| compound | case | theory | remark | overall activation energy with desorption included, taken as the largest climb from any state to a later one [eV] |
|---|---|---|---|---|
| F-terminated Si(100)-(2×1), one F per dimer atom | etch step (*Si)2(*SiF)SiF → the surface without it + SiF2(g) (SiF2 leaving, with its neighbour's F), 1.18 nm² supercell | RPBE//r²SCAN+rVV10 | r2SCAN+rVV10 missed its lab check on barriers; for the first to leave a perfect terrace; other bonds change too; the products lie above the transition state; the saddle covers only part of the step | 3.72 |